First-principles data

formula; space group; system; observed; theory; result
PbWO5; Pm; -; -; PET-MAD-S 1.6 (machine-learned potential); atomic volume 14 Å³ per atom
CdHgAsBr; R3m; -3.6% uniaxial strain along [0001]; -; PBE; theoretical E_g 0.0 eV
8H-zinc sulfide; -; -; band gap = 3.83 eV (8H); PBE+D3; theoretical smallest direct gap 2.182 eV
Cd2HfTiO6; R3; (0001) in-plane biaxial strain of +1%; -; PBEsol; theoretical smallest direct gap 2.337 eV